{"compound": "RbBr", "space_group": "Pm-3m", "system": "-1% biaxial strain in the (001) plane", "method": "optB88-vdW", "E(ε) − E(0) [meV atom⁻¹]": 1.032, "average in-plane stress (tensile positive) [GPa]": -0.473}
{"compound": "monoclinic W4Se7Te", "space_group": "Pm", "system": "+0.8% isotropic strain within the (001) plane", "method": "PBE+D3(BJ)", "E(ε) − E(0) [meV atom⁻¹]": 1.706, "average in-plane stress (tensile positive) [GPa]": 1.711}
{"compound": "tetragonal In2WO6", "space_group": "P42/mnm", "system": "-1% isotropic strain within the (001) plane", "method": "PBE", "E(ε) − E(0) [meV atom⁻¹]": 2.249, "average in-plane stress (tensile positive) [GPa]": -2.877}
{"compound": "Ba2CeZrO6", "space_group": "P4/mmm", "system": "+2.4% uniaxial strain along [110], other dimensions held", "method": "SevenNet-0 (machine-learned potential)", "E(ε) − E(0) [meV atom⁻¹]": 6.462, "axial stress under uniaxial loading (tensile positive) [GPa]": 5.042}
{"compound": "rhombohedral Zr4HfO10", "space_group": "R-3m", "system": "biaxially strained by +2% in the (0001) plane, cell otherwise fixed", "method": "PET-OMAD-S (machine-learned potential)", "E(ε) − E(0) [meV atom⁻¹]": 13.56, "average in-plane stress (tensile positive) [GPa]": 9.594}
{"compound": "rhombohedral In2S3", "space_group": "R-3m", "system": "+0.75% isotropic strain within the (0001) plane", "method": "PET-OMat-S+D3(BJ) (machine-learned potential)", "E(ε) − E(0) [meV atom⁻¹]": 1.039, "average in-plane stress (tensile positive) [GPa]": 0.992}
{"compound": "monoclinic Al4P3Sb", "space_group": "Cm", "system": "+1.2% shear deformation between [010] and [001]", "method": "GFN1-xTB (tight binding)", "E(ε) − E(0) [meV atom⁻¹]": 0.345, "shear stress [GPa]": 0.420}
{"compound": "trigonal Hf3Mo2CrN6", "space_group": "P3m1", "system": "-1% uniaxial deformation along [11-20]", "method": "SevenNet-l3i5 (machine-learned potential)", "remark": "not the ground state", "E(ε) − E(0) [meV atom⁻¹]": 0.887, "axial stress under uniaxial loading (tensile positive) [GPa]": -2.650}
{"compound": "cuprite Cu2O", "system": "+3% isotropic strain within the (111) plane", "method": "PET-MAD-S 1.6 (machine-learned potential)", "E(ε) − E(0) [meV atom⁻¹]": 4.155, "average in-plane stress (tensile positive) [GPa]": 2.056}
{"compound": "monoclinic GeSiO4", "space_group": "P21", "system": "uniaxial ε_[100] = +1.5%, ε⊥ = 0", "method": "MACE-MPA-0+D3(BJ) (machine-learned potential)", "E(ε) − E(0) [meV atom⁻¹]": 0.552, "axial stress under uniaxial loading (tensile positive) [GPa]": 0.766}
{"compound": "cubic TaMnCoAl", "space_group": "F-43m", "system": "+1.5% uniaxial deformation along [110]", "method": "MACE-MPA-0 (machine-learned potential)", "E(ε) − E(0) [meV atom⁻¹]": 2.464, "axial stress under uniaxial loading (tensile positive) [GPa]": 4.021}
{"compound": "orthorhombic SnGeO4", "space_group": "Cmmm", "system": "+1.2% uniaxial deformation along [010]", "method": "rigid-ion Morse (force field)", "E(ε) − E(0) [meV atom⁻¹]": 2.135, "axial stress under uniaxial loading (tensile positive) [GPa]": 5.282}
{"compound": "trigonal Zn3SSeTe", "space_group": "P3m1", "system": "-0.5% isotropic strain within the (0001) plane", "method": "Stillinger-Weber (force field)", "E(ε) − E(0) [meV atom⁻¹]": 0.727, "average in-plane stress (tensile positive) [GPa]": -0.976}
{"compound": "monoclinic CsBSe3", "space_group": "P21/c", "system": "uniaxial ε_[010] = -3%, ε⊥ = 0", "method": "MACE-MPA-0+D3(BJ) (machine-learned potential)", "E(ε) − E(0) [meV atom⁻¹]": 2.517, "axial stress under uniaxial loading (tensile positive) [GPa]": -1.025}
{"compound": "orthorhombic GeSi3", "space_group": "Imm2", "system": "+1.5% isotropic strain within the (010) plane", "method": "Tersoff (force field)", "E(ε) − E(0) [meV atom⁻¹]": 5.860, "average in-plane stress (tensile positive) [GPa]": 2.970}
{"compound": "tetragonal CaFe2PAs", "space_group": "I4mm", "system": "uniaxial ε_[100] = -3%, ε⊥ = 0", "method": "MACE-MPA-0 (machine-learned potential)", "E(ε) − E(0) [meV atom⁻¹]": 9.650, "axial stress under uniaxial loading (tensile positive) [GPa]": -6.856}
{"compound": "rhombohedral ScInN2", "space_group": "R-3m", "system": "+3% uniaxial deformation along [0001]", "method": "PET-MAD-S 1.6 (machine-learned potential)", "E(ε) − E(0) [meV atom⁻¹]": 11.86, "axial stress under uniaxial loading (tensile positive) [GPa]": 10.56}
{"compound": "Sn2Ge2Se5S3", "system": "sheet, -2.4% equibiaxial in-plane strain", "method": "PBEsol", "E(ε) − E(0) [meV atom⁻¹]": 14.30, "average in-plane stress σ2D (+ tensile, − compressive) [N/m]": -2.591}
{"compound": "HfSnSeS3", "system": "sheet, uniaxial strain εxx = +1%, x ∥ shortest lattice vector", "method": "PBEsol", "E(ε) − E(0) [meV atom⁻¹]": 0.809, "σ2D (uniaxial, tensile positive) [N/m]": 0.646}
{"compound": "orthorhombic BaTiO3", "space_group": "Amm2", "system": "-1.2% isotropic strain within the (001) plane", "method": "rigid-ion Morse (force field)", "remark": "doubtful", "E(ε) − E(0) [meV atom⁻¹]": 4.090, "average in-plane stress (tensile positive) [GPa]": -4.351}
{"compound": "hexagonal Re", "space_group": "P63/mmc", "system": "+2% uniaxial deformation along [0001]", "method": "PET-MAD-S 1.6 (machine-learned potential)", "E(ε) − E(0) [meV atom⁻¹]": 8.626, "axial stress under uniaxial loading (tensile positive) [GPa]": 9.443}
{"compound": "ZnO", "system": "sheet, +1.5% equibiaxial in-plane strain", "method": "rigid-ion Morse (force field)", "E(ε) − E(0) [meV atom⁻¹]": 9.231, "average in-plane stress σ2D (+ tensile, − compressive) [N/m]": 2.373}
{"compound": "monoclinic Pt2TeSe3", "space_group": "P2/m", "system": "+1% isotropic strain within the (001) plane", "method": "r2SCAN+D3(BJ)", "E(ε) − E(0) [meV atom⁻¹]": 2.229, "average in-plane stress (tensile positive) [GPa]": 1.619}
{"compound": "monoclinic PtCuAl2", "space_group": "P2/m", "system": "-3% isotropic strain within the (001) plane", "method": "EAM (force field)", "remark": "doubtful: it relaxed to a cell whose proportions differ from the given one's by over 8%", "E(ε) − E(0) [meV atom⁻¹]": 21.50, "average in-plane stress (tensile positive) [GPa]": -8.201}
{"compound": "Ba2ZrPbO6", "space_group": "P4/mmm", "system": "+2.4% biaxial strain in the (001) plane", "method": "PBE", "E(ε) − E(0) [meV atom⁻¹]": 13.75, "average in-plane stress (tensile positive) [GPa]": 5.813}
{"compound": "rhombohedral NiAl", "space_group": "R-3m", "system": "+0.8% uniaxial deformation along [1-100]", "method": "MEAM (force field)", "E(ε) − E(0) [meV atom⁻¹]": 0.228, "axial stress under uniaxial loading (tensile positive) [GPa]": 0.688}
{"compound": "rhombohedral KNbO3", "space_group": "R3m", "system": "-0.8% uniaxial deformation along [11-20]", "method": "PBE", "E(ε) − E(0) [meV atom⁻¹]": 0.241, "axial stress under uniaxial loading (tensile positive) [GPa]": -0.686}
{"compound": "W2S3Se", "system": "sheet, uniaxial strain εyy = +1%, y in-plane and ⊥ shortest lattice vector", "method": "PBEsol", "E(ε) − E(0) [meV atom⁻¹]": 1.160, "σ2D (uniaxial, tensile positive) [N/m]": 1.379}
{"compound": "TaS2", "system": "sheet, +1% equibiaxial in-plane strain", "method": "MACE-MPA-0 (machine-learned potential)", "E(ε) − E(0) [meV atom⁻¹]": 2.379, "average in-plane stress σ2D (+ tensile, − compressive) [N/m]": 1.123}
{"compound": "hexagonal ZnIn2S4", "space_group": "P63mc", "system": "-3% uniaxial deformation along [1-100]", "method": "optB88-vdW", "E(ε) − E(0) [meV atom⁻¹]": 4.401, "axial stress under uniaxial loading (tensile positive) [GPa]": -1.990}
{"compound": "monoclinic Y2Sc2AlN5", "space_group": "Cm", "system": "-3.6% uniaxial deformation along [100]", "method": "PET-MAD-S 1.6+D3(BJ) (machine-learned potential)", "E(ε) − E(0) [meV atom⁻¹]": 17.36, "axial stress under uniaxial loading (tensile positive) [GPa]": -13.04}
{"compound": "orthorhombic SrZrSi2", "space_group": "Amm2", "system": "biaxially strained by +1% in the (001) plane, cell otherwise fixed", "method": "PET-OMat-S (machine-learned potential)", "E(ε) − E(0) [meV atom⁻¹]": 2.563, "average in-plane stress (tensile positive) [GPa]": 1.754}